Calculated properties

RPBE//rev-vdW-DF2 gives MoO(NH3)Cl* → MoOCl* + NH3* on the Mo/N-terminated β-Mo2N(001) surface (remark: this method puts whole depositions too far uphill; the program warned about an electronic state) a surface reaction energy ΔE, each adsorbate in its own cell of -0.09 eV.

HSE06 gives an O atom (bonded to 1 C at 1.13 Å; bonded to the added C; 1.8 Å into the amorphous SiO2 from the interface) at interstitial C (charge +2; 0.7 Å into the amorphous SiO2 from the interface) in a stack of SiO2/4H-SiC(11-20) interface (remark: one small model of the interface; atoms move off their sites) an IAO partial charge on O in the ground state of -0.15 e.